formula; system; theory; remark; result
Si(111) with one H on each top Si atom; etch step (*Si)SiH2Cl + HF(g) → *SiH + SiH2ClF(g) (HF breaking the last Si-Si back bond), surface area of 1.15 nm² per cell; transition-state theory on ωB97M-V//r2SCAN+rVV10; r2SCAN+rVV10 missed its lab check on barriers; "log10 of the reaction rate per free site (s⁻¹) from the gas at 1 Torr and 25 °C -21.2; log10 of the reaction rate per free site (s⁻¹) from the gas at 1 Torr and 250 °C -11.0; log10 of the reaction rate per free site (s⁻¹) from the gas at 1 Torr and 600 °C -5.5; log10 of the rate coefficient in s⁻¹ for crossing the activation barrier from the adsorbed state, 25 °C -15.3; log10 of the rate coefficient in s⁻¹ for crossing the activation barrier from the adsorbed state, 250 °C -3.8"
(2×1)-reconstructed Si0.5Ge0.5(100) surface with each dimer atom terminated by one fluorine atom; etch step (*Ge)(*GeF)(*Si)SiF + HF(g) → (*GeF)(*Si)SiF2 + *GeH (HF breaking the Si-Ge back bond), central Si, starting bonds to F/Si/Ge/Ge = 1.59/2.35/2.39/2.47 Å, dissociation of the 2.39 Å bond, 1.22 nm² per cell; transition-state theory on r2SCAN+rVV10; "this method missed its lab check on barriers; one random arrangement of the alloy"; "log10 of the reaction rate per free site in s⁻¹ from the gas phase at 1 Torr and 25 °C -12.6; log10 of the reaction rate per free site in s⁻¹ from the gas phase at 1 Torr and 250 °C -5.9; log10 of the reaction rate per free site in s⁻¹ from the gas phase at 1 Torr and 600 °C -2.2; log₁₀[k(25 °C)/s⁻¹] for reaction from the adsorbed complex -11.9; log₁₀[k(250 °C)/s⁻¹] for reaction from the adsorbed complex -1.5; log₁₀[k(600 °C)/s⁻¹] for reaction from the adsorbed complex 4.1"
α-cristobalite SiO2(101) with 4.9 single silanols per nm²; "reaction O-SiCl3* + H2O → O-SiCl2(OH)* + HCl (co-reactant's ligand exchange; following O-H* + SiCl4 → O-SiCl3* + HCl; the grafted Si is bonded to one O of the surface), 1.63 nm² cell"; transition-state theory on rev-vdW-DF2//r2SCAN+rVV10; "r2SCAN+rVV10 missed its lab check on barriers; a higher saddle may lie on the way"; "log10 of the reaction rate per free site in s⁻¹ from the gas at 1 Torr and 100 °C 0.1; log10 of the reaction rate per free site in s⁻¹ from the gas at 1 Torr and 200 °C 0.1; log10 of the reaction rate per free site in s⁻¹ from the gas at 1 Torr and 300 °C 0.1; log10 of the reaction rate per free site in s⁻¹ from the gas at 1 Torr and 400 °C 0.2; lg(k/s⁻¹), adsorbed state → TS, at 100 °C 2.5; lg(k/s⁻¹), adsorbed state → TS, at 200 °C 4.2"